Calculated properties

freestanding (010)-oriented nonpolar Pbcn Hf0.5Zr0.5O2 thin film with a thickness of 6 cation layers, Miller indices referred to a 4.9 × 5.7 × 5.2 Å cell, alternating Hf and Zr planes, 1 H2O adsorbed per 26 Å² cell on each surface by r2SCAN+rVV10 (remark: not checked against measurements; it may have no barrier to the lower form; sensitive to the arrangement of H; only metastable) -> cation layer 1–2 spacing (numbering from the higher-E_vac side) 2.830 angstrom, cation layer 2–3 spacing (numbering from the higher-E_vac side) 2.846 angstrom, cation layer 3–4 spacing (numbering from the higher-E_vac side) 2.849 angstrom, cation layer 4–5 spacing (numbering from the higher-E_vac side) 2.856 angstrom, cation layer 5–6 spacing (numbering from the higher-E_vac side) 2.847 angstrom
a free-standing (010) film of 6 cation layers cut from polar orthorhombic (Pca21) HfO2, polar axis c, at +3% biaxial strain, bare by r2SCAN+rVV10 (remark: not checked against measurements; it may have no barrier to the lower form; only metastable) -> interlayer spacing between cation layers 1 and 2 (numbered from the surface, averaged over both faces) 2.171 angstrom, interlayer spacing between cation layers 2 and 3 (numbered from the surface, averaged over both faces) 2.646 angstrom, interlayer spacing between cation layers 3 and 4 (numbered from the surface, averaged over both faces) 2.249 angstrom
slab model of the cubic ZrO2 (100) surface (Fm-3m, free-standing, 8 cation layers), symmetry-restricted, without adsorbates by r2SCAN+rVV10 (remark: not checked against measurements; keeps its phase only while its symmetry is held) -> interlayer spacing between cation layers 1 and 2 (numbered from the surface, averaged over both faces) 2.472 angstrom, interlayer spacing between cation layers 2 and 3 (numbered from the surface, averaged over both faces) 2.561 angstrom, interlayer spacing between cation layers 3 and 4 (numbered from the surface, averaged over both faces) 2.537 angstrom, interlayer spacing between cation layers 4 and 5 (numbered from the surface, averaged over both faces) 2.541 angstrom
8-cation-layer α-Ga2O3(01-12) slab (corundum, R-3c) in vacuum, H2O adsorbed on both surfaces at 1 per 27 Å² each, indexed to lattice parameters 5.0, 5.0 and 13.4 Å by r2SCAN+rVV10 (remark: not checked against measurements) -> interlayer spacing between cation layers 1 and 2 (numbered from the surface, averaged over both faces) 1.528 angstrom, interlayer spacing between cation layers 2 and 3 (numbered from the surface, averaged over both faces) 2.119 angstrom, interlayer spacing between cation layers 3 and 4 (numbered from the surface, averaged over both faces) 1.525 angstrom, interlayer spacing between cation layers 4 and 5 (numbered from the surface, averaged over both faces) 2.101 angstrom